Crystal & Case & Theory & Remark & Result \\
\hline
bare C54 TiSi$_2$(001) surface & reaction HfCp2Me2 → Hf(C5H5)2Me* + Me* (with further changes of bonds; HfCp2Me2 = bis(cyclopentadienyl)dimethylhafnium), 1.57 nm² of surface per supercell & optB88-vdW//r²SCAN+rVV10 & r2SCAN+rVV10 missed its lab check on barriers; a lower path may exist; a lower, reacted state exists; the slab has a lower form & activation energy from the adsorbed state 0.67 eV \\
a-Si$_3$N$_4$ with 4.3 NH$_2$/nm² and 4.3 NH/nm² & reaction N-H* + RuCp2 → N-Ru(C5H5)* + CpH (RuCp2 = bis(cyclopentadienyl)ruthenium), 1.16 nm² of surface per supercell & rev-vdW-DF2//r²SCAN+rVV10 & r2SCAN+rVV10 missed its lab check on barriers; its edge-sharing tetrahedra may be unusually reactive; one patch of a glass that a learned potential made; the slab has a lower form & activation energy from the adsorbed state 2.42 eV; energy of the transition state with respect to the separated reactants 1.72 eV \\
(101)-oriented α-cristobalite SiO$_2$ with 4.9 single surface silanol groups per square nanometer & etch step (*NH)(*O)2SiF + HF(g) + HF(g) → (*NH)(*O)SiF2 + *OH + HF(g) (HF breaking the Si-O back bond, with a second HF as the proton's relay; NH in place of one of the site's O neighbours), simulation box with 1.63 nm² in-plane area & HSE06-D3(BJ)//r²SCAN+rVV10 with a ωB97M-V cluster correction & r2SCAN+rVV10 missed its lab check on barriers; a higher saddle may lie on the way & activation barrier relative to the adsorbed reactants 1.57 eV; energy of the transition state with respect to the infinitely separated reactants 0.37 eV; reverse activation energy relative to the adsorbed products 0.64 eV \\
F/Si(110) at a coverage of one F on every top-layer Si atom & etch step (*Si)SiF3 + HF(g) → *SiH + SiF4(g) (HF breaking the last Si-Si back bond; once the site has reacted with 2 F2), simulation box with 1.25 nm² in-plane area & RPBE//r²SCAN+rVV10 & r2SCAN+rVV10 missed its lab check on barriers; a higher saddle may lie on the way; a lower path may exist & activation barrier relative to the adsorbed reactants 2.04 eV; energy of the transition state with respect to the infinitely separated reactants 2.09 eV; overall activation energy (maximum energy rise from any state to any later state, desorption included) 2.09 eV \\
Si$_{0.5}$Ge$_{0.5}$(100)-(2×1), with one H on each dimer atom & etch step (*Si)2(*SiH)GeH + HF(g) → (*Si)2GeHF + *SiH2 (HF breaking the Ge-Si dimer bond), four-coordinate germanium site, initial bond distances 1.54 Å to hydrogen and 2.40, 2.41 and 2.44 Å to silicon, 1.22 nm² cell & RPBE//r²SCAN+rVV10 & r2SCAN+rVV10 missed its lab check on barriers; one random arrangement of the alloy & activation barrier relative to the adsorbed state 1.49 eV; E$_{TS}$ − E$_{separated}$ reactants 1.53 eV; reverse activation energy 1.57 eV; E$_a$,overall (largest rise from any state to a later one) 1.53 eV \\